DFT results

## L12-ordered PtFe3
r²SCAN results
magnetic moment: 2.34 μB per atom
expt.: saturation moment per atom = 2.2 μB (Cu3Au (L1_2) type, ordered, extrapolated to 0 K, magnetization)